zirconium(III) nitride (ZrN) [Fm-3m], free-standing 0.23 nm thick (100) film, 1 atom thick, at 300 K, current in the [001] direction by PBEsol on rescaled r2SCAN geometries (remark: not checked against measurements; a slightly lower magnetic state may exist) → ballistic conductance per width 4.53 G₀/nm, ballistic conductance per cross-sectional area 1.54 ×10¹⁵ S/m², ratio to the bulk's ballistic conductance per area 1.46, ratio to the bulk's conductivity (at the same constant relaxation time) 0.772
Al [Fm-3m], free-standing 1.83 nm thick (110) film, 13 atomic layers, 300 K, current along [1-10] by RPBE on rescaled r2SCAN geometries (remark: not checked against measurements) → ballistic conductance per width (Fermi level shifted by -0.2 eV) 29.6 G₀/nm, ballistic conductance per width (Fermi level shifted by -0.1 eV) 30.0 G₀/nm, ballistic conductance per width (Fermi level shifted by +0.1 eV) 34.1 G₀/nm, ballistic conductance per width (Fermi level shifted by +0.2 eV) 33.8 G₀/nm
IrSi [Pnma], free-standing 0.42 nm thick (101) film, 6 atomic layers, both faces Ir-terminated and cut 0.21 Å above the next Si layer, 300 K, current along [010] by DFT-r2SCAN (remark: not checked against measurements; partly reconstructed from the ideal cut) → ballistic conductance per width 3.11 G₀/nm, ballistic conductance per cross-sectional area 0.579 ×10¹⁵ S/m², ratio to the bulk's ballistic conductance per area 0.851, ratio to the bulk's conductivity (at the same constant relaxation time) 0.782
cobalt metal (Co) [P6₃/mmc], free-standing 0.74 nm thick (11-20) film, 6 ML, T = 300 K, I ∥ [1-100] by DFT-PBEsol (remark: not checked against measurements) → ballistic conductance per width 7.77 G₀/nm, ballistic conductance per cross-sectional area 0.818 ×10¹⁵ S/m², ratio to the bulk's ballistic conductance per area 0.752, ratio to the bulk's conductivity (at the same constant relaxation time) 0.847, share of the ballistic conductance in the majority spin channel 58 %
cobalt disilicide (CoSi₂) [Fm-3m], free-standing 1.23 nm thick (111) film, 12 atomic layers, Si termination top and bottom, bulk-truncated d_12(Si–Co) = 0.77 Å, ordered H adatoms (8.2 nm⁻²) on the top face only, 300 K, I ∥ [10-1] by PBEsol on rescaled r2SCAN geometries (remark: not checked against measurements) → ballistic conductance per width 11.3 G₀/nm, ballistic conductance per cross-sectional area 0.716 ×10¹⁵ S/m², ratio to the bulk's ballistic conductance per area 0.890, ratio to the bulk's conductivity (at the same constant relaxation time) 0.674, ratio to the clean film's ballistic conductance (along the same crystal direction) 0.837
cobalt monosilicide (CoSi) [P2₁3], free-standing 1.75 nm thick (100) film, at 300 K, transport along the better-conducting in-plane <100> axis, 32 atomic layers thick, two Co/Si surfaces each cut 1.32 Å above the adjacent Co/Si layer by DFT-r2SCAN (remark: not checked against measurements; magnetic here, unlike the bulk, perhaps spuriously; functionals differ widely on its moments) → ballistic conductance per width 4.20 G₀/nm, ballistic conductance per cross-sectional area 0.185 ×10¹⁵ S/m², ratio to the bulk's ballistic conductance per area 2.82, ratio to the bulk's conductivity (at the same constant relaxation time) 2.49, share of the ballistic conductance in the majority spin channel 29 %
nickel disilicide (NiSi₂) [Fm-3m], free-standing 0.72 nm thick (100) film, 5 atomic layers, Si-terminated on both sides, T = 300 K, transport along [001] by RPBE on rescaled r2SCAN geometries (remark: not checked against measurements) → ballistic conductance per width (Fermi level shifted by -0.2 eV) 9.57 G₀/nm, ballistic conductance per width (Fermi level shifted by -0.1 eV) 9.94 G₀/nm, ballistic conductance per width (Fermi level shifted by +0.1 eV) 9.58 G₀/nm, ballistic conductance per width (Fermi level shifted by +0.2 eV) 9.67 G₀/nm
TaN [P-6m2], free-standing 1.88 nm thick (0001) film, 13 atomic layers, both faces Ta-terminated, 300 K, current along [11-20] by PBEsol on rescaled r2SCAN geometries (remark: not checked against measurements; functionals differ widely on its moments) → ballistic conductance per width (Fermi level shifted by -0.2 eV) 10.8 G₀/nm, ballistic conductance per width (Fermi level shifted by -0.1 eV) 10.3 G₀/nm, ballistic conductance per width (Fermi level shifted by +0.1 eV) 7.49 G₀/nm, ballistic conductance per width (Fermi level shifted by +0.2 eV) 6.25 G₀/nm
PtAl [P213], free-standing 1.71 nm thick (100) film, 14 atomic layers, both faces Al/Pt-terminated and cut 0.92 Å above the next Al/Pt layer, 300 K, current along the less conductive in-plane <100> axis by DFT-r2SCAN (remark: not checked against measurements) → ballistic conductance per width 4.80 G₀/nm, ballistic conductance per cross-sectional area 0.218 ×10¹⁵ S/m², ratio to the bulk's ballistic conductance per area 1.08, ratio to the bulk's conductivity (at the same constant relaxation time) 0.990
elemental tantalum (Ta) [Im-3m], free-standing 0.47 nm thick (110) film, 2 ML, T = 300 K, I ∥ [1-1-1] by PBEsol + non-self-consistent spin-orbit coupling on rescaled r2SCAN geometries (remark: not checked against measurements) → ballistic conductance per width (Fermi level shifted by -0.2 eV) 9.93 G₀/nm, ballistic conductance per width (Fermi level shifted by -0.1 eV) 10.3 G₀/nm, ballistic conductance per width (Fermi level shifted by +0.1 eV) 9.89 G₀/nm, ballistic conductance per width (Fermi level shifted by +0.2 eV) 9.44 G₀/nm
Al3Ti [I4/mmm], free-standing 0.79 nm thick (101) film, D022 structure, 9 atomic layers, both faces Al-terminated and cut 0.87 Å above the next Al layer, 300 K, current along [1-1-1] by PBEsol on rescaled r2SCAN geometries (remark: not checked against measurements) → ballistic conductance per width 3.97 G₀/nm, ballistic conductance per cross-sectional area 0.392 ×10¹⁵ S/m², ratio to the bulk's ballistic conductance per area 0.762, ratio to the bulk's conductivity (at the same constant relaxation time) 0.550
ruthenium monoaluminide (RuAl) [Pm-3m], free-standing 1.05 nm thick (110) film, 5 atomic planes, ordered array of 7.9 O adatoms per nm² on the upper surface, at 300 K, current flow in the [1-10] direction by PBEsol on rescaled r2SCAN geometries (remark: not checked against measurements; functionals differ widely on its moments) → ballistic conductance per width (Fermi level shifted by -0.2 eV) 11.6 G₀/nm, ballistic conductance per width (Fermi level shifted by -0.1 eV) 11.0 G₀/nm, ballistic conductance per width (Fermi level shifted by +0.1 eV) 9.43 G₀/nm, ballistic conductance per width (Fermi level shifted by +0.2 eV) 8.14 G₀/nm
Mo3Si [Pm-3n], free-standing 0.46 nm thick (111) film, 7 atomic layers, both faces Si-terminated, 300 K, current along [10-1] by PBEsol + non-self-consistent spin-orbit coupling on rescaled r2SCAN geometries (remark: not checked against measurements) → ballistic conductance per width 1.74 G₀/nm, ballistic conductance per cross-sectional area 0.295 ×10¹⁵ S/m², ratio to the bulk's ballistic conductance per area 0.387, ratio to the bulk's conductivity (at the same constant relaxation time) 0.0929
Ru [P63/mmc], free-standing 1.71 nm thick (0001) film, 8 atomic layers, with 7.9 N atoms/nm² adsorbed in an ordered layer on the top face, 300 K, current along [11-20] by PBEsol on rescaled r2SCAN geometries (remark: not checked against measurements) → ballistic conductance per width 26.0 G₀/nm, ballistic conductance per cross-sectional area 1.19 ×10¹⁵ S/m², ratio to the bulk's ballistic conductance per area 0.807, ratio to the bulk's conductivity (at the same constant relaxation time) 0.556, ratio to the clean film's ballistic conductance (along the same crystal direction) 0.769
molybdenum monophosphide (MoP) [P-6m2], free-standing 0.8 nm thick (0001) film, 5 atomic layers, P-terminated on both sides, T = 300 K, transport along [11-20] by PBEsol + non-self-consistent spin-orbit coupling on rescaled r2SCAN geometries (remark: not checked against measurements) → ballistic conductance per width 8.10 G₀/nm, ballistic conductance per cross-sectional area 0.795 ×10¹⁵ S/m², ratio to the bulk's ballistic conductance per area 1.27, ratio to the bulk's conductivity (at the same constant relaxation time) 0.520
wolfram (W) [Im-3m], free-standing 0.22 nm thick (110) film, 1 atom thick, at 300 K, current in the [001] direction by PBEsol on rescaled r2SCAN geometries (remark: not checked against measurements) → ballistic conductance per width 9.84 G₀/nm, ballistic conductance per cross-sectional area 3.42 ×10¹⁵ S/m², ratio to the bulk's ballistic conductance per area 3.45, ratio to the bulk's conductivity (at the same constant relaxation time) 2.75
dipalladium silicide (Pd₂Si) [P-62m], free-standing 0.56 nm thick (10-10) film, 7 atomic planes, Pd termination top and bottom, bulk-truncated d_12(Pd–Si) = 0.34 Å, 300 K, I ∥ [1-210] by RPBE on rescaled r2SCAN geometries (remark: not checked against measurements) → ballistic conductance per width (Fermi level shifted by -0.2 eV) 3.35 G₀/nm, ballistic conductance per width (Fermi level shifted by -0.1 eV) 2.88 G₀/nm, ballistic conductance per width (Fermi level shifted by +0.1 eV) 1.98 G₀/nm, ballistic conductance per width (Fermi level shifted by +0.2 eV) 2.14 G₀/nm
RhAl [Pm-3m], free-standing 1.05 nm thick (110) film, 5 atomic layers, with 8 H atoms/nm² adsorbed in an ordered layer on the top face, 300 K, current along [001] by DFT-r2SCAN (remark: not checked against measurements) → ballistic conductance per width 7.40 G₀/nm, ballistic conductance per cross-sectional area 0.545 ×10¹⁵ S/m², ratio to the bulk's ballistic conductance per area 1.16, ratio to the bulk's conductivity (at the same constant relaxation time) 1.06, ratio to the clean film's ballistic conductance (along the same crystal direction) 0.820
titanium monosilicide (TiSi) [Pnma], free-standing 1.3 nm thick (100) film, 16 atomic planes, Ti termination top and bottom, bulk-truncated d_12(Ti–Si) = 0.86 Å, 300 K, I ∥ [010] by PBEsol on rescaled r2SCAN geometries (remark: not checked against measurements; very sensitive to the Fermi level) → ballistic conductance per width 2.75 G₀/nm, ballistic conductance per cross-sectional area 0.165 ×10¹⁵ S/m², ratio to the bulk's ballistic conductance per area 0.627, ratio to the bulk's conductivity (at the same constant relaxation time) 0.308
copper (Cu) [Fm-3m], free-standing 5.06 nm thick (110) film, 40 ML, T = 300 K, I ∥ [1-10] by DFT-r2SCAN (remark: not checked against measurements) → ballistic conductance per width (Fermi level shifted by -0.2 eV) 73.7 G₀/nm, ballistic conductance per width (Fermi level shifted by -0.1 eV) 75.0 G₀/nm, ballistic conductance per width (Fermi level shifted by +0.1 eV) 75.8 G₀/nm, ballistic conductance per width (Fermi level shifted by +0.2 eV) 75.8 G₀/nm
AlIr [Pm-3m], free-standing 0.64 nm thick (110) film, 3 atomic planes, ordered array of 7.9 Cl adatoms per nm² on the upper surface, at 300 K, current flow in the [001] direction by DFT-r2SCAN (remark: not checked against measurements; the adsorbed atoms are so close that they probably repel and overlap) → ballistic conductance per width 7.07 G₀/nm, ballistic conductance per cross-sectional area 0.863 ×10¹⁵ S/m², ratio to the bulk's ballistic conductance per area 2.67, ratio to the bulk's conductivity (at the same constant relaxation time) 2.38, ratio to the clean film's ballistic conductance (along the same crystal direction) 0.807
tungsten monocarbide (WC) [P-6m2], free-standing 0.71 nm thick (0001) film, 5 atomic layers, W-terminated on both sides, T = 300 K, transport along [11-20] by RPBE on rescaled r2SCAN geometries (remark: not checked against measurements) → ballistic conductance per width 5.22 G₀/nm, ballistic conductance per cross-sectional area 0.566 ×10¹⁵ S/m², ratio to the bulk's ballistic conductance per area 2.06, ratio to the bulk's conductivity (at the same constant relaxation time) 1.92
osmium (Os) [P6₃/mmc], free-standing 0.71 nm thick (10-10) film, 6 atomic layers thick, both Os surface layers 0.79 Å above the subsurface layer as cut, current in the [0001] direction at 300 K by PBEsol on rescaled r2SCAN geometries (remark: not checked against measurements; functionals differ widely on its moments) → ballistic conductance per width (Fermi level shifted by -0.2 eV) 11.0 G₀/nm, ballistic conductance per width (Fermi level shifted by -0.1 eV) 12.4 G₀/nm, ballistic conductance per width (Fermi level shifted by +0.1 eV) 11.7 G₀/nm, ballistic conductance per width (Fermi level shifted by +0.2 eV) 10.7 G₀/nm
tungsten silicide (WSi₂) [I4/mmm], free-standing 0.68 nm thick (110) film, 3 atomic planes, ordered array of 5.6 F adatoms per nm² on the upper surface, at 300 K, current flow in the [1-10] direction by PBEsol on rescaled r2SCAN geometries (remark: not checked against measurements) → ballistic conductance per width (Fermi level shifted by -0.2 eV) 3.52 G₀/nm, ballistic conductance per width (Fermi level shifted by -0.1 eV) 4.86 G₀/nm, ballistic conductance per width (Fermi level shifted by +0.1 eV) 5.07 G₀/nm, ballistic conductance per width (Fermi level shifted by +0.2 eV) 4.70 G₀/nm
iridium (Ir) [Fm-3m], free-standing 1.09 nm thick (110) film, 8 ML, T = 300 K, I ∥ [1-10] by PBEsol on rescaled r2SCAN geometries (remark: not checked against measurements; a lower magnetic state may have been missed; functionals differ widely on its moments) → ballistic conductance per width (Fermi level shifted by -0.2 eV) 18.9 G₀/nm, ballistic conductance per width (Fermi level shifted by -0.1 eV) 20.1 G₀/nm, ballistic conductance per width (Fermi level shifted by +0.1 eV) 23.3 G₀/nm, ballistic conductance per width (Fermi level shifted by +0.2 eV) 24.8 G₀/nm
elemental rhodium (Rh) [Fm-3m], free-standing 1.32 nm thick (111) film, 6 ML, T = 300 K, I ∥ [10-1] by PBEsol on rescaled r2SCAN geometries (remark: not checked against measurements; functionals differ widely on its moments) → ballistic conductance per width (Fermi level shifted by -0.2 eV) 34.6 G₀/nm, ballistic conductance per width (Fermi level shifted by -0.1 eV) 34.0 G₀/nm, ballistic conductance per width (Fermi level shifted by +0.1 eV) 30.8 G₀/nm, ballistic conductance per width (Fermi level shifted by +0.2 eV) 30.7 G₀/nm
Mo [Im-3m], free-standing 1.1 nm thick (100) film, 7 atomic layers, with 10.1 Cl atoms/nm² adsorbed in an ordered layer on the top face, 300 K, current along [001] by PBEsol on rescaled r2SCAN geometries (remark: not checked against measurements; the adsorbed atoms are so close that they probably repel and overlap) → ballistic conductance per width 12.8 G₀/nm, ballistic conductance per cross-sectional area 0.908 ×10¹⁵ S/m², ratio to the bulk's ballistic conductance per area 0.692, ratio to the bulk's conductivity (at the same constant relaxation time) 0.395
scandium trialuminide (Al₃Sc) [Pm-3m], free-standing 1.18 nm thick (111) film, 5 atomic planes, ordered array of 3.5 O adatoms per nm² on the upper surface, at 300 K, current flow in the [1-21] direction by RPBE on rescaled r2SCAN geometries (remark: not checked against measurements) → ballistic conductance per width 4.74 G₀/nm, ballistic conductance per cross-sectional area 0.308 ×10¹⁵ S/m², ratio to the bulk's ballistic conductance per area 0.553, ratio to the bulk's conductivity (at the same constant relaxation time) 0.267, ratio to the clean film's ballistic conductance (along the same crystal direction) 0.902
NiAl [Pm-3m], free-standing 1.82 nm thick (110) film, 9 atomic layers, with 8.6 O atoms/nm² adsorbed in an ordered layer on the top face, 300 K, current along [001] by PBEsol on rescaled r2SCAN geometries (remark: not checked against measurements) → ballistic conductance per width 20.0 G₀/nm, ballistic conductance per cross-sectional area 0.849 ×10¹⁵ S/m², ratio to the bulk's ballistic conductance per area 0.853, ratio to the bulk's conductivity (at the same constant relaxation time) 0.634, ratio to the clean film's ballistic conductance (along the same crystal direction) 0.846
Pt [Fm-3m], free-standing 0.9 nm thick (111) film, 4 atomic layers, 300 K, current along [1-21] by r2SCAN on rescaled PBEsol geometries (remark: not checked against measurements) → ballistic conductance per width (Fermi level shifted by -0.2 eV) 20.2 G₀/nm, ballistic conductance per width (Fermi level shifted by -0.1 eV) 20.1 G₀/nm, ballistic conductance per width (Fermi level shifted by +0.1 eV) 17.0 G₀/nm, ballistic conductance per width (Fermi level shifted by +0.2 eV) 16.0 G₀/nm
gold (Au) [Fm-3m], free-standing 3.06 nm thick (110) film, 21 ML, T = 300 K, I ∥ [1-10] by PBEsol on rescaled r2SCAN geometries (remark: not checked against measurements) → ballistic conductance per width (Fermi level shifted by -0.2 eV) 33.8 G₀/nm, ballistic conductance per width (Fermi level shifted by -0.1 eV) 34.8 G₀/nm, ballistic conductance per width (Fermi level shifted by +0.1 eV) 36.2 G₀/nm, ballistic conductance per width (Fermi level shifted by +0.2 eV) 35.9 G₀/nm
dimolybdenum nitride (Mo₂N) [I4₁/amd], free-standing 0.43 nm thick (100) film, 2 ML, T = 300 K, I ∥ [010] by RPBE on rescaled r2SCAN geometries (remark: not checked against measurements) → ballistic conductance per width (Fermi level shifted by -0.2 eV) 5.05 G₀/nm, ballistic conductance per width (Fermi level shifted by -0.1 eV) 6.61 G₀/nm, ballistic conductance per width (Fermi level shifted by +0.1 eV) 5.93 G₀/nm, ballistic conductance per width (Fermi level shifted by +0.2 eV) 5.60 G₀/nm